Calculated properties

Rh5Mn4As in P4/m by r2SCAN => formation energy ΔE_cp relative to the most competing phases 21 meV per atom, electronic density of states at the Fermi level N(E_F) 0.33 per eV per atom
Rb3(OH)3·2H2O in Pm by r²SCAN+rVV10 => formation energy ΔE_cp relative to the most competing phases 11 meV per atom
aluminum arsenate (AlAsO4) in P2/c by r2SCAN => formation energy ΔE_cp relative to the most competing phases 33 meV per atom
CrMn2Cl6 in C2/m by r²SCAN+U => formation energy ΔE_cp relative to the most competing phases 15 meV per atom
RbPaS3 in I4/mcm by r2SCAN => formation energy ΔE_cp relative to the most competing phases -64 meV per atom
Rh2MnMg in Fm-3m by r2SCAN => formation energy ΔE_cp relative to the most competing phases -10 meV per atom, electronic density of states at the Fermi level N(E_F) 0.53 per eV per atom
CrSi2P2Cl2 in Cm by r2SCAN => formation energy ΔE_cp relative to the most competing phases 43 meV per atom
GeNBr in P21 by r²SCAN+rVV10 => formation energy ΔE_cp relative to the most competing phases 36 meV per atom
ScMg5Pt6Sn3 in P3m1 by PBE => formation energy ΔE_cp relative to the most competing phases 19 meV per atom
NbCuBr6 in P1 by r²SCAN+D4 => formation energy ΔE_cp relative to the most competing phases 1 meV per atom
BiPd3Mg4 in P4/mmm by r2SCAN => formation energy ΔE_cp relative to the most competing phases 68 meV per atom
WBaRa2O6 in C2/m by r2SCAN => formation energy ΔE_cp relative to the most competing phases -14 meV per atom